LiBiTi2O6 (R3), -1.5% biaxial strain in the (0001) plane by PBEsol -> m_e* 1.55 m_e